First-principles data

ωB97M-V/SMD//B3LYP-D4 predicts that H<sub>3</sub>O⁺-mediated Zr–O bond hydrolysis in Zr(OH)<sub>3</sub>–OZr(OH)<sub>3</sub> (ZrO<sub>2</sub> cluster model) in aqueous solution (extra explicit H2O: 4, etchant: 1 mol/L, reaction type: hydrolysis) (remark: this method missed its lab check; includes the metal's uptake of water; the metal may hold too few waters; forms with a further bridge, which can be much lower, were left out) has a Gibbs energy of the reactant complex relative to the separated reactants (25 °C) of -129.2 kJ/mol, a Gibbs energy of the transition state relative to the separated reactants (Zr-O breaks, 25 °C) of -74.1 kJ/mol and a Gibbs energy of the product complex relative to the separated reactants (25 °C) of -111.0 kJ/mol.
LC-ωPBE-D3(BJ)/SMD//B3LYP-D4 gives the aqueous cleavage of the Si-H bond of SiH(SiH3)2-H (a cluster model of silicon) by water (6 further explicit waters, in pure water, associative path) (remark: this method missed its lab check) a Gibbs energy of the reactant complex relative to the separated reactants (25 °C) of 21.8 kJ/mol, a Gibbs energy of the intermediate relative to the separated reactants (adduct, 25 °C) of 103.3 kJ/mol, a Gibbs energy of the second transition state relative to the separated reactants (Si-H breaks and 2 H transfers, 25 °C) of 109.6 kJ/mol and a Gibbs energy of the product complex relative to the separated reactants (25 °C) of -22.1 kJ/mol.
LC-ωPBE-D3(BJ)/SMD//B3LYP-D4 gives HF<sub>2</sub>⁻-induced cleavage of the Si-C bond of Si(OH)<sub>3</sub>-CH<sub>2</sub>F in water (cluster model of an as-deposited or plasma-treated low-k film) (associative pathway, 3 additional explicit waters, etchant concentration 1 mol/L) (remark: this method missed its lab check) a Gibbs energy of the reactant complex relative to the separated reactants (25 °C) of 12.8 kJ/mol, a Gibbs energy of the first transition state relative to the separated reactants (Si-F forms and H transfer, 25 °C) of 43.2 kJ/mol, a Gibbs energy of the intermediate relative to the separated reactants (adduct, 25 °C) of 34.0 kJ/mol, a Gibbs energy of the second transition state relative to the separated reactants (Si-C breaks and H transfer, 25 °C) of 142.8 kJ/mol and a Gibbs energy of the product complex relative to the separated reactants (25 °C) of -101.5 kJ/mol.
ωB97M-V/SMD//B3LYP-D4 gives the aqueous cleavage of the Ti-N bond of Ti(OOH)(OH)2-NHTi(OH)3 (a cluster model of titanium nitride in peroxide) by water (hydrolyzed in pure water, 3 more waters included explicitly) (remark: this method missed its lab check; includes the metal's uptake of water; the metal may hold too few waters; forms with a further bridge, which can be much lower, were left out) a Gibbs energy of the reactant complex relative to the separated reactants (25 °C) of -17.8 kJ/mol, a Gibbs energy of the transition state relative to the separated reactants (Ti-N breaks and H transfer, 25 °C) of 8.6 kJ/mol and a Gibbs energy of the product complex relative to the separated reactants (25 °C) of -91.9 kJ/mol.
r2SCAN-D4/SMD//B3LYP-D4 predicts that the reaction in which HF2⁻, accompanied by NH4⁺, splits the Si–N bond of the silicon nitride model fragment Si(OH)3-NHSi(OH)3 in an aqueous medium (3 more waters included explicitly, 1 mol dm⁻³ etchant with its components already associated, proceeds associatively) (remark: this method missed its lab check) has a Gibbs energy of the reactant complex relative to the separated reactants (25 °C) of -2.7 kJ/mol, a Gibbs energy of the first transition state relative to the separated reactants (Si-F forms, 25 °C) of 38.5 kJ/mol, a Gibbs energy of the first intermediate relative to the separated reactants (adduct, 25 °C) of 16.8 kJ/mol, a Gibbs energy of the second transition state relative to the separated reactants (H transfer, 25 °C) of 22.0 kJ/mol, a Gibbs energy of the second intermediate relative to the separated reactants (adduct, 25 °C) of -18.1 kJ/mol and a Gibbs energy of the third transition state relative to the separated reactants (Si-N breaks, 25 °C) of -13.4 kJ/mol.
ωB97M-V/C-PCM//B3LYP-D4 predicts that the aqueous cleavage of the Si-N bond of Si(NH2)3-NH2 (a cluster model of silicon nitride) by HF2⁻ (6 further explicit waters, etchant at 1 mol/L, associative path) (remark: this method missed its lab check) has a Gibbs energy of the reactant complex relative to the separated reactants (25 °C) of 20.3 kJ/mol, a Gibbs energy of the first transition state relative to the separated reactants (Si-F forms, 25 °C) of 39.9 kJ/mol, a Gibbs energy of the intermediate relative to the separated reactants (adduct, 25 °C) of -16.8 kJ/mol, a Gibbs energy of the second transition state relative to the separated reactants (Si-N breaks, 25 °C) of 3.5 kJ/mol and a Gibbs energy of the product complex relative to the separated reactants (25 °C) of -29.9 kJ/mol.
LC-ωPBE-D3(BJ)/SMD//B3LYP-D4 gives the wet-etch step in which aqueous HF cleaves the Si-H bond on silicon (modeled as the cluster Si(SiH<sub>3</sub>)<sub>3</sub>-H) (associative pathway, 4 additional explicit waters, etchant concentration 1 mol/L) (remark: this method missed its lab check) a Gibbs energy of the reactant complex relative to the separated reactants (25 °C) of 28.5 kJ/mol, a Gibbs energy of the intermediate relative to the separated reactants (adduct, 25 °C) of 88.1 kJ/mol, a Gibbs energy of the second transition state relative to the separated reactants (Si-H breaks and H transfer, 25 °C) of 96.9 kJ/mol and a Gibbs energy of the product complex relative to the separated reactants (25 °C) of -12.5 kJ/mol.
ωB97M-V/C-PCM//B3LYP-D4 predicts that aqueous Si–Si bond cleavage in Si(SiH<sub>3</sub>)<sub>2</sub>F-SiH<sub>3</sub> (a cluster model of silicon) by H2O with the assistance of H<sub>3</sub>PO<sub>4</sub> (associative pathway, 3 additional explicit waters, etchant concentration 1 mol/L) (remark: this method missed its lab check) has a Gibbs energy of the reactant complex relative to the separated reactants (25 °C) of 17.9 kJ/mol, a Gibbs energy of the first transition state relative to the separated reactants (Si-O forms and 2 H transfers, 25 °C) of 101.4 kJ/mol, a Gibbs energy of the first intermediate relative to the separated reactants (adduct, 25 °C) of 72.6 kJ/mol, a Gibbs energy of the second transition state relative to the separated reactants (Si-Si breaks, 25 °C) of 116.9 kJ/mol, a Gibbs energy of the second intermediate relative to the separated reactants (with the bond broken and a new group on the center, 25 °C) of 117.0 kJ/mol and a Gibbs energy of the third transition state relative to the separated reactants (2 H transfers, 25 °C) of 115.7 kJ/mol.
ωB97M-V/SMD//B3LYP-D4 gives Si-C bond oxidation in Si(OH)F<sub>2</sub>-CH<sub>3</sub> (cluster model of a low-k organosilicate) by HO<sub>2</sub>⁻, aqueous phase (3 more waters included explicitly, 1 mol dm⁻³ etchant, oxidation proceeds stepwise) (remark: this method missed its lab check) a Gibbs energy of the reactant complex relative to the separated reactants (25 °C) of -19.3 kJ/mol, a Gibbs energy of the first transition state relative to the separated reactants (Si-O forms, 25 °C) of 23.0 kJ/mol, a Gibbs energy of the intermediate relative to the separated reactants (adduct, 25 °C) of -10.6 kJ/mol and a Gibbs energy of the product complex relative to the separated reactants (25 °C) of -365.5 kJ/mol.
PBE0-D3(BJ)/SMD//B3LYP-D4 predicts that the aqueous cleavage of the Si-N bond of Si(OPO(OH)2)(OH)2-NHSiH3 (a cluster model of nitride in phosphoric acid) by HF with H3O⁺ (1 M pre-complexed etchant, +3 explicit H2O, associative route) (remark: this method missed its lab check) has a Gibbs energy of the reactant complex relative to the separated reactants (25 °C) of -10.7 kJ/mol.
LC-ωPBE-D3(BJ)/SMD//B3LYP-D4 gives Si–N bond cleavage in Si(OH)<sub>3</sub>-NHSi(NH<sub>2</sub>)<sub>3</sub> (silicon nitride cluster model) via acid hydrolysis with aqueous H<sub>3</sub>O⁺ (associative pathway, 3 additional explicit waters, etchant concentration 1 mol/L) (remark: this method missed its lab check) a Gibbs energy of the reactant complex relative to the separated reactants (25 °C) of -21.9 kJ/mol, a Gibbs energy of the first transition state relative to the separated reactants (Si-O forms, 25 °C) of 32.0 kJ/mol, a Gibbs energy of the first intermediate relative to the separated reactants (adduct, 25 °C) of 12.4 kJ/mol, a Gibbs energy of the second transition state relative to the separated reactants (H transfer, 25 °C) of 20.8 kJ/mol, a Gibbs energy of the second intermediate relative to the separated reactants (adduct, 25 °C) of -8.3 kJ/mol and a Gibbs energy of the third transition state relative to the separated reactants (Si-N breaks, 25 °C) of 0.3 kJ/mol.
ωB97M-V/C-PCM//B3LYP-D4 predicts that Sn-O bond breaking by H<sub>2</sub>O<sub>2</sub>(aq), without O-O scission, in SnO<sub>2</sub> modeled as a SnF<sub>3</sub>-OSn(OH)<sub>3</sub> cluster (pathway with the entering group first bound to the metal, at 1 M etchant with 3 more explicit waters) (remark: this method missed its lab check; includes the metal's uptake of water; the metal may hold too few waters; forms with a further bridge, which can be much lower, were left out) has a Gibbs energy of the reactant complex relative to the separated reactants (25 °C) of -153.4 kJ/mol, a Gibbs energy of the first transition state relative to the separated reactants (Sn-O forms, 25 °C) of -115.0 kJ/mol, a Gibbs energy of the first intermediate relative to the separated reactants (with the bond whole and a new group other than water on the metal, 25 °C) of -140.1 kJ/mol, a Gibbs energy of the second transition state relative to the separated reactants (2 H transfers, 25 °C) of -103.8 kJ/mol, a Gibbs energy of the second intermediate relative to the separated reactants (with the bond whole and a new group other than water on the metal, 25 °C) of -160.4 kJ/mol and a Gibbs energy of the third transition state relative to the separated reactants (Sn-O breaks, 25 °C) of -103.9 kJ/mol.
ωB97M-V/C-PCM//B3LYP-D4 predicts that the aqueous cleavage of the Si-C bond of Si(OH)3-CH3 (a cluster model of a low-k organosilicate) by OH⁻ (4 further explicit waters, etchant at 1 mol/L, associative path) (remark: this method missed its lab check) has a Gibbs energy of the reactant complex relative to the separated reactants (25 °C) of -11.2 kJ/mol, a Gibbs energy of the first transition state relative to the separated reactants (Si-O forms, 25 °C) of 48.5 kJ/mol, a Gibbs energy of the intermediate relative to the separated reactants (adduct, 25 °C) of 33.1 kJ/mol, a Gibbs energy of the second transition state relative to the separated reactants (Si-C breaks and H transfer, 25 °C) of 116.8 kJ/mol and a Gibbs energy of the product complex relative to the separated reactants (25 °C) of -99.1 kJ/mol.
ωB97M-V/C-PCM//B3LYP-D4 gives hydrolysis of the Si–O bond in SiF<sub>3</sub>-OAl(OH)<sub>2</sub>(H<sub>2</sub>O) (aluminum silicate cluster model) by water in aqueous solution (3 additional explicit water molecules, pure water, associative mechanism) (remark: this method missed its lab check; includes the metal's uptake of water; the metal may hold too few waters; forms with a further bridge, which can be much lower, were left out) a Gibbs energy of the reactant complex relative to the separated reactants (25 °C) of -20.7 kJ/mol, a Gibbs energy of the first transition state relative to the separated reactants (Si-O forms and H transfer, 25 °C) of 9.5 kJ/mol, a Gibbs energy of the first intermediate relative to the separated reactants (adduct, 25 °C) of -13.9 kJ/mol, a Gibbs energy of the second transition state relative to the separated reactants (H transfer, 25 °C) of 15.1 kJ/mol, a Gibbs energy of the second intermediate relative to the separated reactants (adduct, 25 °C) of 6.6 kJ/mol and a Gibbs energy of the third transition state relative to the separated reactants (Si-O breaks, 25 °C) of 18.1 kJ/mol.
PBE0-D3(BJ)/SMD//B3LYP-D4 gives the aqueous cleavage of the Si-N bond of Si(OPO(OH)2)(OH)2-NHSiH3 (a cluster model of nitride in phosphoric acid) by water (helped by NH3) (associative pathway, 3 additional explicit waters, etchant concentration 1 mol/L) (remark: this method missed its lab check) a Gibbs energy of the reactant complex relative to the separated reactants (25 °C) of -67.1 kJ/mol, a Gibbs energy of the first transition state relative to the separated reactants (Si-O forms and H transfer, 25 °C) of -10.1 kJ/mol, a Gibbs energy of the intermediate relative to the separated reactants (adduct, 25 °C) of -50.1 kJ/mol, a Gibbs energy of the second transition state relative to the separated reactants (Si-N breaks, 25 °C) of -43.6 kJ/mol and a Gibbs energy of the product complex relative to the separated reactants (25 °C) of -94.4 kJ/mol.
ωB97M-V/SMD//B3LYP-D4 predicts that the aqueous cleavage of the Si-N bond of SiF3-NHSiH3 (a cluster model of silicon nitride) by HF (no further explicit waters, etchant at 1 mol/L, associative path) (remark: this method missed its lab check) has a Gibbs energy of the reactant complex relative to the separated reactants (25 °C) of 23.1 kJ/mol, a Gibbs energy of the first transition state relative to the separated reactants (Si-F forms and H transfer, 25 °C) of 82.3 kJ/mol, a Gibbs energy of the intermediate relative to the separated reactants (adduct, 25 °C) of -51.7 kJ/mol and a Gibbs energy of the product complex relative to the separated reactants (25 °C) of -14.8 kJ/mol.
DLPNO-CCSD(T)/CBS//B3LYP-D4 plus ωB97M-V/SMD solvation predicts that the Si-H cleavage reaction between the NH<sub>2</sub>O⁻ anion and SiGe in aqueous media (cluster model: SiH<sub>2</sub>(GeH<sub>3</sub>)-H) (associative pathway, 3 additional explicit waters, etchant concentration 1 mol/L) (remark: this method missed its lab check) has a Gibbs energy of the reactant complex relative to the separated reactants (25 °C) of 31.3 kJ/mol, a Gibbs energy of the intermediate relative to the separated reactants (adduct, 25 °C) of 5.6 kJ/mol, a Gibbs energy of the second transition state relative to the separated reactants (Si-H breaks and H transfer, 25 °C) of 81.2 kJ/mol and a Gibbs energy of the product complex relative to the separated reactants (25 °C) of -53.7 kJ/mol.
r2SCAN-D4/SMD//B3LYP-D4 gives the aqueous oxidation of the Si-Si bond of Si(OH)3-SiH2PH2 (a cluster model of phosphorus-doped silicon) by HO2⁻ (3 more waters included explicitly, 1 mol dm⁻³ etchant, oxidation proceeds stepwise) (remark: this method missed its lab check) a Gibbs energy of the reactant complex relative to the separated reactants (25 °C) of -22.5 kJ/mol, a Gibbs energy of the first transition state relative to the separated reactants (Si-O forms, 25 °C) of 18.1 kJ/mol, a Gibbs energy of the intermediate relative to the separated reactants (adduct, 25 °C) of -1.8 kJ/mol, a Gibbs energy of the second transition state relative to the separated reactants (Si-O forms, Si-Si breaks, O-O breaks and H transfer, 25 °C) of -9.1 kJ/mol and a Gibbs energy of the product complex relative to the separated reactants (25 °C) of -554.3 kJ/mol.
ωB97M-V/SMD//B3LYP-D4 gives the breaking of the Ti-O bond in a cluster model of TiO<sub>2</sub>, TiF<sub>3</sub>-OTi(OH)<sub>3</sub>, on reaction with OH⁻ in the aqueous phase (extra explicit H2O: 3, etchant: 1 mol/L, reaction type: hydrolysis) (remark: this method missed its lab check; includes the metal's uptake of water; the metal may hold too few waters; forms with a further bridge, which can be much lower, were left out) a Gibbs energy of the reactant complex relative to the separated reactants (25 °C) of -92.6 kJ/mol and a Gibbs energy of the product complex relative to the separated reactants (25 °C) of -74.2 kJ/mol.
LC-ωPBE-D3(BJ)/SMD//B3LYP-D4 gives the aqueous cleavage of the Si-Si bond of SiH2(OH)-SiH3 (a cluster model of silicon) by HF2⁻ with NH4⁺ (3 further explicit waters, etchant at 1 mol/L, its parts already together, associative path) (remark: this method missed its lab check) a Gibbs energy of the reactant complex relative to the separated reactants (25 °C) of 20.7 kJ/mol, a Gibbs energy of the first intermediate relative to the separated reactants (adduct, 25 °C) of 15.8 kJ/mol, a Gibbs energy of the second transition state relative to the separated reactants (Si-F forms, 25 °C) of 70.3 kJ/mol, a Gibbs energy of the second intermediate relative to the separated reactants (adduct, 25 °C) of 56.1 kJ/mol, a Gibbs energy of the third transition state relative to the separated reactants (Si-Si breaks, 25 °C) of 90.4 kJ/mol and a Gibbs energy of the third intermediate relative to the separated reactants (with the bond broken and a new group on the center, 25 °C) of 66.5 kJ/mol.
PBE0-D3(BJ)/SMD//B3LYP-D4 predicts that the aqueous cleavage of the Si-O bond of SiH(CH3)2-OSiH3 (a cluster model of a silylated oxide or low-k film) by acid hydrolysis with H3O⁺ (3 further explicit waters, etchant at 1 mol/L, associative path) (remark: this method missed its lab check; probably too high, as the hydronium must stay beside the bond) has a Gibbs energy of the reactant complex relative to the separated reactants (25 °C) of 36.6 kJ/mol, a Gibbs energy of the intermediate relative to the separated reactants (adduct, 25 °C) of 87.1 kJ/mol and a Gibbs energy of the product complex relative to the separated reactants (25 °C) of 45.9 kJ/mol.
LC-ωPBE-D3(BJ)/SMD//B3LYP-D4 gives the aqueous cleavage of the Ge-Si bond of GeH2F-SiH3 (a cluster model of SiGe) by OH⁻ (3 further explicit waters, etchant at 1 mol/L, associative path) (remark: this method missed its lab check) a Gibbs energy of the reactant complex relative to the separated reactants (25 °C) of 33.9 kJ/mol, a Gibbs energy of the first intermediate relative to the separated reactants (adduct, 25 °C) of -4.6 kJ/mol, a Gibbs energy of the second intermediate relative to the separated reactants (with the bond broken and a new group on the center, 25 °C) of 91.0 kJ/mol, a Gibbs energy of the third intermediate relative to the separated reactants (with the bond broken and a new group on the center, 25 °C) of 96.1 kJ/mol, a Gibbs energy of the fourth transition state relative to the separated reactants (H transfer, 25 °C) of 96.8 kJ/mol and a Gibbs energy of the product complex relative to the separated reactants (25 °C) of -18.8 kJ/mol.
r2SCAN-D4/SMD//B3LYP-D4 predicts that the aqueous cleavage of the Si-O bond of Si(OH)2F-OSi(OH)3 (a cluster model of SiO2) by acid hydrolysis with H3O⁺ (2 further explicit waters, etchant at 1 mol/L, associative path) (remark: this method missed its lab check; probably too high, as the hydronium must stay beside the bond) has a Gibbs energy of the reactant complex relative to the separated reactants (25 °C) of 17.3 kJ/mol, a Gibbs energy of the first transition state relative to the separated reactants (Si-O forms, 25 °C) of 55.0 kJ/mol, a Gibbs energy of the first intermediate relative to the separated reactants (adduct, 25 °C) of 50.3 kJ/mol, a Gibbs energy of the second transition state relative to the separated reactants (H transfer, 25 °C) of 77.5 kJ/mol, a Gibbs energy of the second intermediate relative to the separated reactants (adduct, 25 °C) of 76.2 kJ/mol and a Gibbs energy of the product complex relative to the separated reactants (25 °C) of 42.7 kJ/mol.
r2SCAN-D4/SMD//B3LYP-D4 predicts that the breaking of the Zr-O bond in a cluster model of ZrO<sub>2</sub>, Zr(OH)<sub>3</sub>-OZr(OH)<sub>3</sub>, on reaction with HF<sub>2</sub>⁻ in the aqueous phase (pathway with the entering group first bound to the metal, at 1 M etchant with 3 more explicit waters) (remark: this method missed its lab check; includes the metal's uptake of water; the metal may hold too few waters; forms with a further bridge, which can be much lower, were left out) has a Gibbs energy of the reactant complex relative to the separated reactants (25 °C) of -60.2 kJ/mol, a Gibbs energy of the first transition state relative to the separated reactants (Zr-F forms, 25 °C) of -43.4 kJ/mol, a Gibbs energy of the first intermediate relative to the separated reactants (with the bond whole and a new group other than water on the metal, 25 °C) of -111.9 kJ/mol, a Gibbs energy of the second transition state relative to the separated reactants (Zr-F forms, 25 °C) of -80.4 kJ/mol, a Gibbs energy of the second intermediate relative to the separated reactants (with the bond whole and a new group other than water on the metal, 25 °C) of -145.9 kJ/mol and a Gibbs energy of the third transition state relative to the separated reactants (Zr-O forms and Zr-O breaks, 25 °C) of -103.1 kJ/mol.